Calculated properties

formula, space group, case, method, result
Sc3Ru2Ni(110) surface, "P4/mmm, no. 123", 6.7 Å thick film, r²SCAN, mean nearest-neighbour distance 2.676 Å; distance between the top and bottom atomic planes of the slab 4.509 Å; shortest interatomic distance 2.593 Å
AlCu(010) surface, "P21/m, no. 11", 10.0 Å thick film, r²SCAN, mean nearest-neighbour distance 2.486 Å; distance between the top and bottom atomic planes of the slab 8.096 Å; shortest interatomic distance 2.449 Å
FrYO2(11-20) surface, "P63/mmc, no. 194", 5.3 Å thick film, r²SCAN, mean nearest-neighbour distance 2.377 Å; distance between the top and bottom atomic planes of the slab 5.143 Å; shortest interatomic distance 2.164 Å
MgNb2S4, Pnnm, "(100) surface, 14.3 Å film", r²SCAN, mean nearest-neighbour distance 2.465 Å; distance between the top and bottom atomic planes of the slab 13.71 Å; shortest interatomic distance 2.412 Å
CoPd4Al5(110) surface, "P4/mmm, no. 123", 4.2 Å thick film, PBEsol, mean nearest-neighbour distance 2.529 Å; distance between the top and bottom atomic planes of the slab 2.088 Å; shortest interatomic distance 2.424 Å
InSb, P42/mnm, "(101) surface, 12.0 Å film", r²SCAN, mean nearest-neighbour distance 2.811 Å; distance between the top and bottom atomic planes of the slab 10.32 Å; shortest interatomic distance 2.766 Å
Mn2Zn5, -, "(001)-oriented film, ~10 Å thick ({11-23} of the parent hexagonal lattice), outermost Mn replaced by Fe", PBEsol, mean nearest-neighbour distance 2.512 Å; vertical height h between the lowest and highest atoms 9.335 Å; substituent–host NN distance in the slab 2.385 Å
lanthanum cobalt phosphide oxide (LaCoPO), -, "(100)-oriented film, thickness ~10 Å, Lu replacing the outermost La atoms", PBEsol, mean nearest-neighbour distance 2.161 Å; vertical height h between the lowest and highest atoms 7.974 Å; substituent–host NN distance in the slab 2.118 Å
Pd3In2Sb, -, "(110)-oriented film, approximately 12 Å thick, indexed in the ordered unit cell, with Tl on the outermost In sites", PBEsol, mean nearest-neighbour distance 2.665 Å; vertical height h between the lowest and highest atoms 10.23 Å; substituent–host NN distance in the slab 2.750 Å
V2AuS4(110) surface, "Imm2, no. 44", 15.3 Å thick film, r²SCAN, mean nearest-neighbour distance 2.290 Å; distance between the top and bottom atomic planes of the slab 14.58 Å; shortest interatomic distance 2.141 Å
Nb4Ni(010) surface, "Fmmm, no. 69", 8.6 Å thick film, r²SCAN, mean nearest-neighbour distance 2.638 Å; distance between the top and bottom atomic planes of the slab 6.495 Å; shortest interatomic distance 2.508 Å
AuCu2Sn4, -, "(0001)-oriented film, approximately 9 Å thick, indexed in the ordered unit cell, with Bi on the outermost Sn sites", PBEsol, mean nearest-neighbour distance 2.702 Å; vertical height h between the lowest and highest atoms 7.523 Å; substituent–host NN distance in the slab 2.755 Å
Zr4NbC4(001) surface, "I4/m, no. 87", 7.0 Å thick film, r²SCAN, mean nearest-neighbour distance 2.216 Å; distance between the top and bottom atomic planes of the slab 4.725 Å; shortest interatomic distance 2.194 Å
Al2B2N3As(010) surface, "Cm, no. 8", 4.0 Å thick film, r²SCAN, mean nearest-neighbour distance 1.619 Å; shortest interatomic distance 1.424 Å
CrAlSe3, Cmc21, "sheet, 2 layers", r2SCAN+rVV10, mean nearest-neighbour distance 2.403 Å; vertical height h between the lowest and highest atoms 16.81 Å; average layer spacing d_avg 9.694 Å
Hf3Zn2In, -, "(101) film, about 12 Å thick ({301} on the underlying tetragonal axes), with Al for the outermost Zn", PBEsol, mean nearest-neighbour distance 2.835 Å; vertical height h between the lowest and highest atoms 10.53 Å; substituent–host NN distance in the slab 2.755 Å